DFT results

Within r2SCAN, ScPt2ZnGa2 (P-3m1) is found to have a L* (CIELAB colour) of 76, an a* coordinate in CIELAB color space of 2, a color parameter b* of 5 and a CIE 1976 a,b chroma of 6.
YRh3Ge2 (Imma) was studied in r2SCAN, where its L* (CIELAB colour) equals 78, its a* coordinate in CIELAB color space equals 2, its color parameter b* equals 11 and its CIE 1976 a,b chroma equals 11.
Within r2SCAN, Ag6AuSb (P-1) is found to have a L* (CIELAB colour) of 85, an a* coordinate in CIELAB color space of 2, a color parameter b* of 2 and a CIE 1976 a,b chroma of 3.
Mg3Rh2Pt (Cmmm) was studied in r2SCAN, where its L* (CIELAB colour) equals 83, its a* coordinate in CIELAB color space equals -1, its color parameter b* equals 5 and its CIE 1976 a,b chroma equals 5.
TbPd2Si (Pnma) was studied in r2SCAN, where its L* (CIELAB colour) equals 78, its a* coordinate in CIELAB color space equals -1, its color parameter b* equals 7 and its CIE 1976 a,b chroma equals 7.
Within r2SCAN, SrIr6Si4 (P-6m2) is found to have a L* (CIELAB colour) of 76, an a* coordinate in CIELAB color space of 0.00, a color parameter b* of 3 and a CIE 1976 a,b chroma of 3.
Within r2SCAN+rVV10, CaLaBi6 (P4/mmm) is found to have a L* (CIELAB colour) of 87, an a* coordinate in CIELAB color space of 2, a color parameter b* of 3 and a CIE 1976 a,b chroma of 4.
Within r2SCAN, CaRh2Zn4 (P42/mnm) is found to have a L* (CIELAB colour) of 81, an a* coordinate in CIELAB color space of -1, a color parameter b* of 5 and a CIE 1976 a,b chroma of 5.
Th4AmO10 (I4/mmm) was studied in r2SCAN, where its L* (CIELAB colour) equals 45, its a* coordinate in CIELAB color space equals -1, its color parameter b* equals 0.00 and its CIE 1976 a,b chroma equals 1.
Within r2SCAN, Ni3Al5 (C2/c) is found to have a L* (CIELAB colour) of 82, an a* coordinate in CIELAB color space of -1, a color parameter b* of 4 and a CIE 1976 a,b chroma of 4.
BaMg2Ag (R3m) was studied in r2SCAN, where its L* (CIELAB colour) equals 77, its a* coordinate in CIELAB color space equals 19, its color parameter b* equals 7 and its CIE 1976 a,b chroma equals 20.
Within r2SCAN, LaSc3Ag2 (P4/mmm) is found to have a L* (CIELAB colour) of 80, an a* coordinate in CIELAB color space of 1, a color parameter b* of 2 and a CIE 1976 a,b chroma of 2.
Within r2SCAN, MgRhSi3 (Imm2) is found to have a L* (CIELAB colour) of 80, an a* coordinate in CIELAB color space of 3, a color parameter b* of 0.00 and a CIE 1976 a,b chroma of 3.
LaScIr2Al (I-4m2) was studied in r2SCAN, where its L* (CIELAB colour) equals 75, its a* coordinate in CIELAB color space equals -1, its color parameter b* equals -3 and its CIE 1976 a,b chroma equals 3.
Within r2SCAN, Y3Ge2 (P4/mbm) is found to have a L* (CIELAB colour) of 74, an a* coordinate in CIELAB color space of -3, a color parameter b* of 1 and a CIE 1976 a,b chroma of 3.
Ba2PdIn2 (C2/m) was studied in r2SCAN, where its L* (CIELAB colour) equals 75, its a* coordinate in CIELAB color space equals 2, its color parameter b* equals 6 and its CIE 1976 a,b chroma equals 6.
Pt8Cu3B2 (C2/m) was studied in r2SCAN, where its L* (CIELAB colour) equals 81, its a* coordinate in CIELAB color space equals 0.00, its color parameter b* equals 4 and its CIE 1976 a,b chroma equals 4.
ZnSn2 (Fm-3m) was studied in r2SCAN, where its L* (CIELAB colour) equals 96, its a* coordinate in CIELAB color space equals -4, its color parameter b* equals 8 and its CIE 1976 a,b chroma equals 9.
YZr4Co5 (P4/mmm) was studied in r2SCAN, where its L* (CIELAB colour) equals 74, its a* coordinate in CIELAB color space equals -1, its color parameter b* equals -3 and its CIE 1976 a,b chroma equals 3.
RbRhIrSb2 (I-4m2) was studied in r2SCAN+rVV10, where its L* (CIELAB colour) equals 73, its a* coordinate in CIELAB color space equals -7, its color parameter b* equals 7 and its CIE 1976 a,b chroma equals 10.
Ca2ScPt4Ge3 (P-4m2) was studied in r2SCAN, where its L* (CIELAB colour) equals 72, its a* coordinate in CIELAB color space equals -6, its color parameter b* equals 3 and its CIE 1976 a,b chroma equals 6.
CoNi2Al3 (P4/mmm) was studied in r2SCAN, where its L* (CIELAB colour) equals 68, its a* coordinate in CIELAB color space equals 3, its color parameter b* equals -4 and its CIE 1976 a,b chroma equals 5.
Within r2SCAN, LaNi3PdGa (P2/m) is found to have a L* (CIELAB colour) of 82, an a* coordinate in CIELAB color space of 1, a color parameter b* of 4 and a CIE 1976 a,b chroma of 4.
ordered Ta0.5Nb1.5Se (C2/m) was studied in r2SCAN, where its L* (CIELAB colour) equals 77, its a* coordinate in CIELAB color space equals 1, its color parameter b* equals 2 and its CIE 1976 a,b chroma equals 3.